At the HSE06 hybrid DFT level, the Zr-vacancy pair (Zr_Hf–V_O) in o-hafnium oxide in Pca21 (charge +1, spin 1/2, on the O site with 3 Hf at a mean 2.10 Å, about C1 symmetry, nucleus: Zr with 6 O at 2.11 to 2.21 Å, part of the defect and with the most spin) (remark: the isotropic part is numerically unsure by about 3 MHz; the electron may be partly the host's own; the isotropic part lacks core polarization) shows an isotropic component of the ⁹¹Zr hyperfine tensor of -128 MHz. According to ωB97M-V//r2SCAN+rVV10, the etch step COF2(g) → COF (on 1 As) + F (on 1 In) (COF2 breaking its C-F bond) on bare InAs(110) (1.57 nm² cell) (remark: not checked against measurements) has a binding energy of the reactant on the surface before reaction (negative if bound) of -0.51 eV and a reaction energy with the separated reactants as the zero of energy of -0.99 eV. According to HISS, an Al vacancy near the interface of SiO2 on the polar faces of Al0.25Ga0.75N (5.9 Å into the Al0.25Ga0.75N from interface 1, the metal face, (0001), of Al0.25Ga0.75N against SiO2, at a site bonded to 4 N, Fermi level at the VBM of Al0.25Ga0.75N, against fcc Al) (remark: one site in one model; the defect moves or rebonds away from this site; not converged with the cell's size; an unsure charge correction; a hybrid's energy for a metal is a doubtful reference; not checked against measurements) has a defect formation energy in charge state +3 of 5.94 eV. At the HSE06 ΔSCF on r2SCAN+rVV10 geometries level, an Al atom (in C4H10AlO4; bonded to O and C, and to 3 O of the surface) of the adsorbed product of the step O-AlMe(OiPr)* + O3 → O-AlMe(OCMe2-OOOH)* (earlier: AlMe2(OiPr) monomer binds at O-H and loses Me as CH4) on hydroxylated α-Al2O3(0001), with 15.3 bridging OH per nm² (coverage 0.73 per nm²) (remark: not checked against measurements; the product may have lower forms) shows a shift in aluminum 2p3/2 binding energy from that of aluminum bonded to O and 2 C in dimethylaluminium isopropoxide vapour of -1.86 eV. According to RPBE, a substitutional zinc impurity at the Σ5 (210)[001] symmetric tilt grain boundary in face-centered cubic copper (1 Zn per 0.14 nm² of GB, tension ⊥ GB, 0 K, fixed lateral cell, 30-site bicrystal, min. lateral size 3.6 Å, GB–GB distance 12 Å) (remark: not checked against measurements; too small to tell from the scatter between runs) has a theoretical tensile strength change compared with the solute-free boundary of -8.7 %. According to RPBE at r2SCAN's lattice, the Ge-Si pair (Ge_Zr–Si_Zr) in monoclinic zirconia (charge -2, C1 symmetry, local vibrational mode: the 3rd highest of 3, mainly a stretch of O-Si) (remark: its lab check passed, but had no case like this; the structure may be metastable in r2SCAN) has a harmonic frequency of 832 cm-1. According to r2SCAN on r2SCAN+rVV10 geometries, one Ne atom in vitreous LaAlO3 (at one cell's bottleneck, in a ring of 2 Al, 2 La and 4 O atoms, centred 1.35 Å from the nearest atom of the undisturbed glass, closest contact Ne to O 2.32 Å) (remark: not checked against measurements; a learned potential made the glass; bonds of the glass change; the top is approximate, as no saddle converged) has an energy barrier for permeation from the gas phase to the highest saddle point on the most favourable path through the glass of 2.08 eV and a diffusion energy barrier ΔE_diff (top of the easiest pathway through the glass, with the lowest-energy site as zero) of 1.68 eV. At the PBEsol ΔSCF on r2SCAN+rVV10 geometries level, a C atom (bonded to 3 H and Si; C-Si 1.86 Å) of intact adsorbed SiMe3(NHSiMe3) on bare β-Si3N4(0001) (coverage 0.67 per nm²) (remark: not checked against measurements; the surface is metastable, as it has a lower form; at best metastable, as a reacted form is lower) shows a core-level C 1s binding-energy shift (relative to C bonded to 3 H and Si in gaseous SiMe3(NHSiMe3)) of -0.06 eV. According to B3LYP-D4/C-PCM, the second TS in the HF2⁻ cleavage of the Si-C bond of Si(CH3)(OH)2-CH3 in water (cluster model of low-k organosilicate) (3 further explicit waters, etchant at 1 mol/L, associative path; at this point: Si-C breaks and H transfer) has a d(Si–C) for the bond to the leaving group of 2.343 Å and a magnitude of the imaginary frequency ν‡ of 662 cm-1. At the r2SCAN+rVV10 on r2SCAN geometries level, the recoil ejection of F from the surface of AlN(0001), with three F for every four top Al atoms (kick along the outward normal to the F atom, which has 2 F-Al bonds to the surface and lies 0.49 Å below the highest atom, 1.00 nm² cell at 0 K) (remark: not checked against measurements) shows a single-point removal energy of neutral F with no geometry optimization of 7.20 eV. At the HSE06 hybrid DFT level, a Cr atom occupying a Ga lattice site in wurtzite gallium nitride in P63mc (charge -1, spin 2, about C3v symmetry, nucleus: Ga with 4 N at 1.89 to 1.96 Å, 3.2 Å from the atom with the most spin, mean of 6 alike) shows a ⁶⁹Ga quadrupole coupling constant of -14.3 MHz, an electric field gradient asymmetry parameter of 0.20, a local spin population from Voronoi analysis of 0.016 electrons, a s contribution to the site's PAW-sphere spin magnetisation of 0.003 electrons, a l = 1 component of the spin population in the atom's PAW sphere of 0.004 electrons and an atomic d spin population ρ_d (PAW sphere) of 0.004 electrons. According to HSE06 ΔSCF on r2SCAN geometries, an In atom (with a share of the trapped electrons; neighbours O at 2.18, 2.21, 2.23 and 2.32 Å; nearest metal In at 3.19 Å; 1.69 Å from the defect) at an O vacancy (charge 0; the missing O was bonded to 3 In; nearest metals In at 1.7 Å, In at 2.0 Å, In at 2.3 Å, Ga at 3.0 Å and Ga at 3.5 Å) in amorphous In-Ga-Zn oxide (In:Ga:Zn = 3:2:1) (remark: not checked against measurements; a learned potential made the glass) has an In 3d core-level shift (CLS) from the mean In binding energy in the pristine film of -0.44 eV.